- otherwise H-covered 4H-SiC(0001) with bilayer steps, reaction SiH3Cl(g) → SiH3* + Cl* (dissociative adsorption; SiH3 goes to the C atom and Cl to the Si atom) at an atom of a step's edge and the lower terrace's nearest (bare C and bare Si), 2.62 nm² cell: r²SCAN+rVV10 new Si-C bond length in the product 1.93 Å, new Cl-Si bond length in the product 2.08 Å